Computed values

r2SCAN predicts that a (110)-oriented surface of Ag4Sn in I4/m, tetragonal (thickness t = 9.2 Å) has a density of states within about 0.2 eV of the Fermi level of 0.290 states/eV per atom.
r2SCAN predicts that a (10-10)-oriented surface of WCo5 in P-62m, hexagonal (thickness t = 3.8 Å) has a density of states within about 0.2 eV of the Fermi level of 1.108 states/eV per atom, a spin polarisation near the Fermi level of -15.92 % and a largest spin moment on one atom of 1.955 μB.
TASK gives a (010)-oriented surface of AgCuNiSn in Ama2, orthorhombic (thickness t = 13.4 Å) a density of states within about 0.2 eV of the Fermi level of 0.433 states/eV per atom.
rev-vdW-DF2 predicts that an atomically thin sheet of ZrSnS2Se2 in Cm, monoclinic (N = 2 layers) has a density of states within about 0.2 eV of the Fermi level of 0.183 states/eV per atom.
PBEsol gives the (001) surface of Mo5Al3 in I4/mcm (11.1 Å film) a density of states within about 0.2 eV of the Fermi level of 0.706 states/eV per atom.
LDA predicts that the (100) surface of TiRh5 in Cmmm (5.7 Å film) has a density of states within about 0.2 eV of the Fermi level of 1.502 states/eV per atom.
r2SCAN+D3(BJ)-ATM gives a (10-10)-oriented surface of Hf3RhPd2Al3 in P-62m, hexagonal (thickness t = 6.2 Å) a density of states within about 0.2 eV of the Fermi level of 0.908 states/eV per atom.
HSE06 gives a (110)-oriented surface of W4Mo5 in I4/mmm, tetragonal (thickness t = 6.7 Å) a density of states within about 0.2 eV of the Fermi level of 0.643 states/eV per atom.
LDA gives a (0001)-oriented surface of Co2AgSn4 in R-3m, rhombohedral (thickness t = 9.0 Å) (remark: doubtful) a density of states within about 0.2 eV of the Fermi level of 0.673 states/eV per atom.
r2SCAN+rVV10 predicts that a (100)-oriented surface of NbRuNiAl in I-4m2, tetragonal (thickness t = 6.0 Å) has a density of states within about 0.2 eV of the Fermi level of 0.749 states/eV per atom.
PBEsol gives a (110)-oriented surface of Fe5Co3PdNi in P4mm, tetragonal (thickness t = 5.7 Å) a density of states within about 0.2 eV of the Fermi level of 0.816 states/eV per atom, a spin polarisation near the Fermi level of -64.39 % and a largest spin moment on one atom of 2.983 μB.
PBEsol predicts that Ag3Sn in Imm2, orthorhombic has a density of states within about 0.2 eV of the Fermi level of 0.286 states/eV per atom and a mean Fermi velocity of 10.03 10⁵ m/s.
r2SCAN predicts that the (010) surface of TaSiC2 in Cm (6.5 Å film) (remark: doubtful) has a density of states within about 0.2 eV of the Fermi level of 0.130 states/eV per atom.
optB88-vdW predicts that FeIr2Rh in I-4m2, tetragonal has a density of states within about 0.2 eV of the Fermi level of 1.031 states/eV per atom, a mean Fermi velocity of 3.480 10⁵ m/s, a spin polarisation near the Fermi level of 6.35 % and a largest spin moment on one atom of 2.663 μB.
HSE06 gives a (101)-oriented surface of Ni5Cu in P4/mmm, tetragonal (thickness t = 9.6 Å) a density of states within about 0.2 eV of the Fermi level of 0.321 states/eV per atom, a spin polarisation near the Fermi level of -23.71 % and a largest spin moment on one atom of 1.084 μB.
HSE06 gives Ti3Ir2Ge3 in P-62m, hexagonal a density of states within about 0.2 eV of the Fermi level of 0.559 states/eV per atom.
HSE06 gives a (0001)-oriented surface of Pt8Ag in P-31m, trigonal (thickness t = 20.4 Å) a density of states within about 0.2 eV of the Fermi level of 1.031 states/eV per atom.
HSE06 predicts that PdZn5 in P-62m, hexagonal has a density of states within about 0.2 eV of the Fermi level of 0.222 states/eV per atom.
HSE06 predicts that a (010) surface slab of Nb5Ni (~13 Å thick ({110} of the parent cubic lattice)) has a density of states within about 0.2 eV of the Fermi level of 0.915 states/eV per atom.
PBEsol gives a (110)-oriented surface of Sc3Pd2Cu in P4/mmm, tetragonal (thickness t = 6.9 Å) a density of states within about 0.2 eV of the Fermi level of 0.814 states/eV per atom.
PBEsol predicts that a (11-20)-oriented surface of NbCrGaC in P6_3mc, hexagonal (thickness t = 7.5 Å) has a density of states within about 0.2 eV of the Fermi level of 0.693 states/eV per atom, a spin polarisation near the Fermi level of 0.62 % and a largest spin moment on one atom of 1.191 μB.
OFR2 gives UHg2 in P6/mmm a density of states within about 0.2 eV of the Fermi level of 0.973 states/eV per atom, a mean Fermi velocity of 2.369 10⁵ m/s, a spin polarisation near the Fermi level of 60.22 % and a largest spin moment on one atom of 3.006 μB.
r2SCAN+SOC gives a (101)-oriented surface of Zr4IrPt in P4/mcc, tetragonal (thickness t = 8.4 Å) a density of states within about 0.2 eV of the Fermi level of 1.037 states/eV per atom.
PBEsol gives a (001)-oriented surface of Sr3MgIn in Cmcm, orthorhombic (thickness t = 11.5 Å) a density of states within about 0.2 eV of the Fermi level of 0.764 states/eV per atom.
HSE06 gives a (010)-oriented surface of Ti6C5O in C2/m, monoclinic (thickness t = 4.5 Å) a density of states within about 0.2 eV of the Fermi level of 0.369 states/eV per atom.
r2SCAN gives a (110)-oriented surface of Ta3Au in P4/mmm, tetragonal (thickness t = 4.8 Å) a density of states within about 0.2 eV of the Fermi level of 0.956 states/eV per atom.
r2SCAN+rVV10 predicts that a (010)-oriented surface of CaMg5Cu2 in Immm, orthorhombic (thickness t = 12.3 Å) (remark: doubtful) has a density of states within about 0.2 eV of the Fermi level of 0.574 states/eV per atom.
r2SCAN gives a (11-20)-oriented surface of V2NAs in P6_3/mmc, hexagonal (thickness t = 4.6 Å) a density of states within about 0.2 eV of the Fermi level of 0.740 states/eV per atom.
PBEsol gives a (100)-oriented surface of V3C in Pmmn, orthorhombic (thickness t = 8.3 Å) a density of states within about 0.2 eV of the Fermi level of 0.949 states/eV per atom, a spin polarisation near the Fermi level of -26.62 % and a largest spin moment on one atom of 0.708 μB.
vdW-DF3-opt1 gives CrSi2-type tantalum digermanide a density of states within about 0.2 eV of the Fermi level of 0.362 states/eV per atom.
AM05 predicts that the (110) surface of MgRuRhSi in F-43m (8.4 Å film) (remark: doubtful) has a density of states within about 0.2 eV of the Fermi level of 0.615 states/eV per atom.
r2SCAN+D3(BJ) predicts that an atomically thin sheet of silver(II) triflate in P-1, triclinic (1L) has a density of states within about 0.2 eV of the Fermi level of 0.128 states/eV per atom.